Q: What does ωB97M-V/SMD//B3LYP-D4 give for the wet-etch reaction in which aqueous HF₂⁻ breaks the Si-Si bond of silicon modeled as a Si(OH)₃-SiF₃ cluster (3 further explicit waters, etchant at 1 mol/L, associative path) (remark: this method missed its lab check)?
A: The electronic energy of the post-reaction complex with respect to the separated reactants is -183.1 kJ mol⁻¹.